- orthorhombic Ca$_{2}$RuIrSn$_{4}$ (Amm2), Ag$_\text{Ir}$, on 1 of 4 sublattice sites: HSE06 substitution energy E$_{sub}$ 1.23 eV
- rock salt plutonium monophosphide, As$_\text{P}$, on 1 of 16 sublattice sites: LDA substitution energy E$_{sub}$ 0.41 eV
- trigonal Au$_{3}$Ag$_{7}$In$_{2}$ (P3m1), Pb$_\text{Ag}$ (site 1 of 7), on 1 of 28 sublattice sites: HSE06 (remark: doubtful: it includes the strain energy of another functional's geometry) substitution energy E$_{sub}$ 0.34 eV
- CaY2Cu (P4/mmm), Zn substituting for Cu, 1 in 8: PBEsol substitution energy E$_{sub}$ -0.27 eV
- gamma-Nb$_{4}$N$_{3}$, Re$_\text{Nb}$ (5-fold site), on 1 of 20 sublattice sites: r2SCAN+SOC (remark: doubtful: it includes the strain energy of another functional's geometry) substitution energy E$_{sub}$ 2.94 eV
- BaSn2O3 (Pca21), As substituting for O (site 2 of 3), 1 in 12: PBEsol substitution energy E$_{sub}$ 4.24 eV
- trigonal Zr$_{3}$Cr$_{8}$Al (P3m1), W$_\text{Zr}$ (next to 12 Cr and 4 Zr), on 1 of 9 sublattice sites: r²SCAN substitution energy E$_{sub}$ 0.14 eV
- tetragonal Mn$_{2}$Ga$_{3}$ (P4/m), Sn$_\text{Ga}$ (next to 8 Ga and 4 Mn), on 1 of 18 sublattice sites: PET-OMat-S (machine-learned potential) substitution energy E$_{sub}$ 1.13 eV